{"formula": "O12Sr4Ta3V", "sg": "Im-3m", "xc": "r2SCAN+U", "average QTAIM atomic volume of Sr [Å^3]": 16.4, "average QTAIM atomic volume of Ta [Å^3]": 9.2, "average QTAIM atomic volume of V [Å^3]": 8.7, "average QTAIM atomic volume of O [Å^3]": 13.1}
{"formula": "In2LiNaTe4", "sg": "I-4", "xc": "r2SCAN+rVV10", "average QTAIM atomic volume of Na [Å^3]": 10.8, "average QTAIM atomic volume of Li [Å^3]": 4.2, "average QTAIM atomic volume of In [Å^3]": 24.8, "average QTAIM atomic volume of Te [Å^3]": 54.5}
{"formula": "Ca3Ga3Mg", "sg": "Cmcm", "xc": "r²SCAN", "average QTAIM atomic volume of Ca [Å^3]": 16.2, "average QTAIM atomic volume of Mg [Å^3]": 12.2, "average QTAIM atomic volume of Ga [Å^3]": 39.5}
{"formula": "Cl6CuIrRb", "sg": "C2", "xc": "r2SCAN+rVV10", "average QTAIM atomic volume of Rb [Å^3]": 28.4, "average QTAIM atomic volume of Cu [Å^3]": 10.7, "average QTAIM atomic volume of Ir [Å^3]": 14.6, "average QTAIM atomic volume of Cl [Å^3]": 28.0}
{"formula": "Cd2O17P6", "sg": "P21/c", "xc": "r²SCAN", "average QTAIM atomic volume of Cd [Å^3]": 14.5, "average QTAIM atomic volume of P [Å^3]": 2.9, "average QTAIM atomic volume of O [Å^3]": 16.7}
{"formula": "Ba2AuSi2", "sg": "C2/m", "xc": "r²SCAN", "average QTAIM atomic volume of Ba [Å^3]": 28.7, "average QTAIM atomic volume of Au [Å^3]": 30.3, "average QTAIM atomic volume of Si [Å^3]": 28.4}
{"formula": "ordered MgGa3.75Al0.25", "sg": "P4/mmm", "xc": "r²SCAN", "average QTAIM atomic volume of Mg [Å^3]": 6.3, "average QTAIM atomic volume of Ga [Å^3]": 21.0, "average QTAIM atomic volume of Al [Å^3]": 13.9}
{"formula": "ordered Mg0.5Cd0.5S", "sg": "P-4m2", "xc": "r²SCAN", "average QTAIM atomic volume of Mg [Å^3]": 6.4, "average QTAIM atomic volume of Cd [Å^3]": 20.6, "average QTAIM atomic volume of S [Å^3]": 34.5}
{"formula": "CrIrMoNi", "sg": "Pmmm", "xc": "r²SCAN", "average QTAIM atomic volume of Mo [Å^3]": 13.3, "average QTAIM atomic volume of Cr [Å^3]": 9.8, "average QTAIM atomic volume of Ni [Å^3]": 11.4, "average QTAIM atomic volume of Ir [Å^3]": 17.9}
{"formula": "ScPd3Si2", "sg": "C2/m", "xc": "r²SCAN", "average QTAIM atomic volume of Sc [Å^3]": 11.6, "average QTAIM atomic volume of Pd [Å^3]": 18.5, "average QTAIM atomic volume of Si [Å^3]": 13.9}
{"formula": "Zr5AsP4", "sg": "Immm", "xc": "r²SCAN", "average QTAIM atomic volume of Zr [Å^3]": 13.7, "average QTAIM atomic volume of As [Å^3]": 25.2, "average QTAIM atomic volume of P [Å^3]": 23.7}
{"formula": "CaN8Na4U3", "sg": "R-3m", "xc": "r²SCAN", "average QTAIM atomic volume of Na [Å^3]": 9.1, "average QTAIM atomic volume of Ca [Å^3]": 12.1, "average QTAIM atomic volume of U [Å^3]": 15.9, "average QTAIM atomic volume of N [Å^3]": 17.2}
{"formula": "Rb3K2BaBr6", "sg": "C2/m", "xc": "r2SCAN+rVV10", "average QTAIM atomic volume of Rb [Å^3]": 30.3, "average QTAIM atomic volume of K [Å^3]": 22.7, "average QTAIM atomic volume of Ba [Å^3]": 32.8, "average QTAIM atomic volume of Br [Å^3]": 48.6}
{"formula": "C9H13Cl2CoNS2", "sg": "P-1", "xc": "r2SCAN+rVV10", "average QTAIM atomic volume of N [Å^3]": 12.4, "average QTAIM atomic volume of H [Å^3]": 6.3, "average QTAIM atomic volume of Co [Å^3]": 10.4, "average QTAIM atomic volume of C [Å^3]": 9.9, "average QTAIM atomic volume of S [Å^3]": 22.3, "average QTAIM atomic volume of Cl [Å^3]": 30.0}
{"formula": "CeCs4La3S8", "sg": "R-3m", "xc": "r2SCAN+rVV10", "average QTAIM atomic volume of Cs [Å^3]": 37.6, "average QTAIM atomic volume of La [Å^3]": 21.7, "average QTAIM atomic volume of Ce [Å^3]": 21.0, "average QTAIM atomic volume of S [Å^3]": 34.7}
{"formula": "Y2FeAl4Ge2", "sg": "I4/mmm", "xc": "r²SCAN", "average QTAIM atomic volume of Y [Å^3]": 16.3, "average QTAIM atomic volume of Fe [Å^3]": 31.6, "average QTAIM atomic volume of Al [Å^3]": 10.1, "average QTAIM atomic volume of Ge [Å^3]": 31.2}
{"formula": "Au2Cu3Zn8", "sg": "Cmmm", "xc": "r²SCAN", "average QTAIM atomic volume of Cu [Å^3]": 13.4, "average QTAIM atomic volume of Au [Å^3]": 24.2, "average QTAIM atomic volume of Zn [Å^3]": 14.2}
{"formula": "CaNi2Si3", "sg": "C2/m", "xc": "r²SCAN", "average QTAIM atomic volume of Ca [Å^3]": 12.2, "average QTAIM atomic volume of Ni [Å^3]": 14.4, "average QTAIM atomic volume of Si [Å^3]": 15.4}
{"formula": "BiFeOTe2", "sg": "P1", "xc": "r²SCAN", "average QTAIM atomic volume of Bi [Å^3]": 22.4, "average QTAIM atomic volume of Fe [Å^3]": 12.8, "average QTAIM atomic volume of O [Å^3]": 13.3, "average QTAIM atomic volume of Te [Å^3]": 33.8}
{"formula": "YAc2MoO6", "sg": "P21/c", "xc": "r2SCAN+U", "average QTAIM atomic volume of Y [Å^3]": 11.8, "average QTAIM atomic volume of Ac [Å^3]": 21.4, "average QTAIM atomic volume of Mo [Å^3]": 12.3, "average QTAIM atomic volume of O [Å^3]": 13.9}
{"formula": "ScZr2Ni4Ge2Si2", "sg": "Immm", "xc": "r²SCAN", "average QTAIM atomic volume of Sc [Å^3]": 11.1, "average QTAIM atomic volume of Zr [Å^3]": 13.2, "average QTAIM atomic volume of Ni [Å^3]": 13.2, "average QTAIM atomic volume of Ge [Å^3]": 20.4, "average QTAIM atomic volume of Si [Å^3]": 14.5}
{"formula": "Sc2Hf2Co3", "sg": "R-3m", "xc": "r²SCAN", "average QTAIM atomic volume of Sc [Å^3]": 10.9, "average QTAIM atomic volume of Hf [Å^3]": 17.0, "average QTAIM atomic volume of Co [Å^3]": 21.4}
{"formula": "Hf15O32Si", "sg": "P1", "xc": "r²SCAN", "average QTAIM atomic volume of Hf [Å^3]": 9.9, "average QTAIM atomic volume of Si [Å^3]": 3.0, "average QTAIM atomic volume of O [Å^3]": 12.4}
{"formula": "Ba2HfSSe3", "sg": "Immm", "xc": "r2SCAN+rVV10", "average QTAIM atomic volume of Ba [Å^3]": 28.2, "average QTAIM atomic volume of Hf [Å^3]": 12.3, "average QTAIM atomic volume of Se [Å^3]": 37.3, "average QTAIM atomic volume of S [Å^3]": 26.9}